DFT results

When one adsorbed zinc atom at a step with a triangular microfacet (B type) on the (111) surface of palladium is calculated with transition-state theory on PBEsol (remark: the same calculation in r2SCAN+rVV10 missed its lab check on barriers; the program warned about an electronic state), the rate per path of descending the step by a hop (25 °C) is 31000 s⁻¹, the rate per path of descending the step by a hop (100 °C) is 1.2e+06 s⁻¹, the rate per path of descending the step by a hop (250 °C) is 8.1e+07 s⁻¹ and the rate per path of descending the step by a hop (400 °C) is 8.3e+08 s⁻¹.
We ran transition-state theory on r²SCAN+rVV10 with PBEsol's prefactor on a single Al adatom at a type-A step edge (square microfacet) of Rh(111) (remark: this method missed its lab check on barriers; the slab's magnetism may be an artefact) and found that its rate per path of descending the step by a hop (25 °C) is 61000 s⁻¹, its rate per path of descending the step by a hop (100 °C) is 2.2e+06 s⁻¹, its rate per path of descending the step by a hop (250 °C) is 1.3e+08 s⁻¹ and its rate per path of descending the step by a hop (400 °C) is 1.3e+09 s⁻¹.